According to PBEsol, Pd1 Se2 Sr1 [Cmcm] has a mean atomic volume of 25.3 A^3/atom.

At the PET-OMat-S (machine-learned potential) level, a (100)-oriented surface of Cu1 Ni1 Sc1 [Cmcm] (5.9 Å thick) shows a surface energy γ of 1.57 J/m².